Simulation summary

## HfFe3Ag2As4 in Pm
r²SCAN+rVV10 results
largest atomic moment: 2.95 μB
magnetisation: 0.10 T
size of the spin polarisation at Fermi level: 0.00 %
lead of parallel spins over the best other order: -45 meV per magnetic atom

## YCu5O4 in P2/c, monoclinic
DFT (r2SCAN) results
computed least direct gap: 1.13 eV

## Cu2ZnMnIn2O6 in Pm, monoclinic
G0W0 from HSE06 results
least direct gap within one spin by G0W0 from HSE06: 1.93 eV
splitting of the conduction edge between the spins by G0W0 from HSE06: 0.00 eV
band gap by G0W0 from HSE06: 1.77 eV
splitting of the valence edge between the spins by G0W0 from HSE06: 0.00 eV

## TbSn3Bi5 in P4/mmm, tetragonal
r²SCAN+rVV10 results
energy of formation: -0.1 eV/atom